Calculated properties

When the Al_Zr–H_i complex in m-ZrO2 (charge -1, spin 1/2, about C1 symmetry, nucleus: Zr with 7 O at 2.07 to 2.32 Å, 3.32 Å from the atom with the most spin) is calculated with DD-PBE0 on HSE06 geometries (remark: hardly checked against measurements for such a metal; this charge is never the stable one; the orbital term is left out, and may be large; the isotropic part lacks core polarization), the ⁹¹Zr dipolar hyperfine term T (A∥ = a_iso + 2T) is -2.33 MHz.